According to DFT-PBE, ThCr2Si2-type BaPd$_{2}$As$_{2}$ (+3.6% biaxial (001) strain at constant perpendicular cell length) has a D(E) averaged from about 0.2 eV below to about 0.2 eV above E$_{F}$ of 0.458 states/eV per atom. According to DFT-PBEsol, Cd$_{6}$S$_{4}$SeTe (P3m1) has a ΔE$_{f}$ of -0.6 eV/atom. At the MACE-MPA-0 (machine-learned potential) level, BaCa$_{2}$Ti$_{3}$O$_{9}$ (Cmmm) (under 6 GPa) shows a volume per atom of 12 A^3/atom. At the DFT-PBE level, β-cobalt shows a θ$_{D}$^el of 500.5 K. When it is measured, the Debye temperature is 410 K (cubic).